YScIn<sub>2</sub>N<sub>4</sub> (No. 99), -1% [001] uniaxial strain / PBEsol on HSE06 bands + SOC / electron mobility parallel to the applied stress at 300 K: 0.001 cm² V⁻¹ s⁻¹ / orientation-averaged mobility of holes at 300 K: 68.97 cm² V⁻¹ s⁻¹ / mean transverse hole mobility μ<sub>h</sub> (⊥ loading axis, T = 300 K): 47.30 cm² V⁻¹ s⁻¹